Calculated properties

Compound & Symmetry & Case & Theory & ⟨d$_{NN}$⟩ [Å] & Distance between the top and bottom atomic planes of the slab [Å] & Shortest interatomic distance d$_{min}$ [Å] \\
\hline
monoclinic Al4 As1 P1 Sb2 (010) surface & Cm, No. 8 & 4.1 Å thick film & DFT-r2SCAN & 2.407 & 2.932 & 2.286 \\
tetragonal ordered Ta$_{0.5}$Nb$_{0.5}$C (110) surface & P4/mmm, No. 123 & 4.4 Å thick film & DFT-PBEsol & 2.131 & 2.265 & 2.115 \\